First-principles data

- Mg6GeO8 (space group Fm-3m): HSE electronic permittivity 2.94, lowest optical vibration at Γ 207 cm⁻¹, highest vibration at Γ, with the longitudinal shift 728 cm⁻¹
- Ho3Pt4Al7 (space group C2/m): r²SCAN (remark: 4f levels left out) calculated band gap 0.0 eV
- tetragonal LaCuOTe (space group P4/nmm): r2SCAN+rVV10 density 7.15 g/cm³, energy above competing phases 5 meV/atom, cohesive energy 5.54 eV/atom
- orthorhombic Pd4InGe (space group Pnma): r²SCAN density 10.56 g/cm³, energy above competing phases 30 meV/atom, cohesive energy 4.29 eV/atom, states at Fermi level 0.35 per eV per atom